Simulation summary

## Bi2Si2O7 in C2/m, at 12 GPa
r2SCAN+D3(BJ)-ATM results
V/N: 12 Å³/atom

## BiMg₂Ba₄AsSb₂ in Pm
PET-MAD-S 1.6 (machine-learned potential) results
lowest zone-centre optic mode frequency (negative when imaginary): 43.11 cm-1

## MgMn2Hg2Te5 in Imm2, on the lattice of MgCd2Hg2Te5
MACE-MPA-0 (machine-learned potential) results
remark: without LO-TO splitting
highest Γ-point phonon frequency: 230 cm-1

## CrW₅ in P4/mmm
r2SCAN+rVV10 results
V/N: 15 Å³/atom

## β-white P, at a pressure of 1.5 GPa
DFT (LDA) results
calculated lowest direct bandgap: 1.773 eV
expt.: P (fibrous red phosphorus, P-1) at ambient pressure: band gap 1.9 eV

## AlB₃N₄ in P4̄3m, uniaxial [111] strain of -3%
TASK results
calculated lowest direct bandgap: 4.442 eV

## D019 GaFe₃
DFT-PBEsol results
remark: without LO-TO splitting
highest Γ-point phonon frequency: 310 cm-1

## HfTa2NbC4 in P4/mmm
r2SCAN+rVV10 results
remark: doubtful: it includes the strain energy of another functional's geometry
ΔE_f: -0.8 eV per atom

## R-Nb2O5 in C2/m
DFT-PBEsol results
total (electronic + ionic) dielectric constant: 25
expt.: Nb2O5 (amorphous): static permittivity 41.4 (ac value)

## Pd2CuSn4 in R-3m, +3.6% shear strain between [0001] and [1-100]
DFT-PBEsol results
near-Fermi-level density of states (DOS, window half-width ≈ 0.2 eV): 0.368 states/eV per atom
strain energy: 3.204 meV/atom
shear stress: 1.410 GPa

## AlYO₃ in P2₁/m
DFT (LDA) results
m_e*: 0.47 m₀

## Ga3AlP4 in R3m, -1.6% uniaxial strain along [0001]
DFT-HSE06 results
calculated lowest direct bandgap: 2.439 eV